Computed values

| formula | space group | system | theory | result |
|---|---|---|---|---|
| phi-In2Ag | I4/mcm | -1% (001) biaxial strain | PET-MAD-S 1.6 (machine-learned potential) | energy relative to the unstrained cell 1.026 meV/atom; mean in-plane stress, positive in tension -0.723 GPa |
| Sc2C (discandium carbide) | P-3m1 | -1% (0001) biaxial strain | PET-OMat-S (machine-learned potential) | energy relative to the unstrained cell 2.616 meV/atom; mean in-plane stress, positive in tension -2.334 GPa |
| α-PbO2-type germanium(IV) oxide | - | -1.5% (001) biaxial strain | PET-MAD-S 1.6+D3(BJ) (machine-learned potential) | energy relative to the unstrained cell 6.351 meV/atom; mean in-plane stress, positive in tension -7.662 GPa |
| ordered Ga0.5Al0.5N | Pmc21 | -3% (001) biaxial strain, out-of-plane dimension fixed | GGA-PBEsol | energy relative to the unstrained cell 33.51 meV/atom; mean in-plane stress, positive in tension -16.81 GPa |
| Zn2OS | I-42d | -1.2% (100) biaxial strain | BEEF-vdW | energy relative to the unstrained cell 1.452 meV/atom; mean in-plane stress, positive in tension -1.175 GPa |
| hcp titanium | - | uniaxial [11-20] strain of -0.5% | GFN1-xTB (tight binding) | energy relative to the unstrained cell 0.089 meV/atom; uniaxial stress, positive in tension -0.868 GPa |
| Mn6N | P-31m | +1.6% (0001) biaxial strain, out-of-plane dimension fixed | SevenNet-l3i5 (machine-learned potential) | energy relative to the unstrained cell 4.704 meV/atom; mean in-plane stress, positive in tension 5.287 GPa |
| Hg4SSeTe2 | I-42m | -2.4% uniaxial strain along [110] | BEEF-vdW | energy relative to the unstrained cell 2.001 meV/atom; uniaxial stress, positive in tension -0.790 GPa |
| Li2TeIBr5 | Cm | uniaxial [100] strain of +2% | optB88-vdW | energy relative to the unstrained cell 1.172 meV/atom; uniaxial stress, positive in tension 0.629 GPa |
| Sc2RbCl7 | Cmmm | +1.5% (001) biaxial strain | PET-OMat-S (machine-learned potential) | energy relative to the unstrained cell 3.225 meV/atom; mean in-plane stress, positive in tension 1.226 GPa |
| SrZnO2 (strontium zincate) | R-3m | -1% (10-10) biaxial strain | vdW-DF | energy relative to the unstrained cell 1.597 meV/atom; mean in-plane stress, positive in tension -1.333 GPa |
| AlGa5N6 | Cmmm | +2% (001) biaxial strain, out-of-plane dimension fixed | GGA-PBEsol | energy relative to the unstrained cell 11.52 meV/atom; mean in-plane stress, positive in tension 9.444 GPa |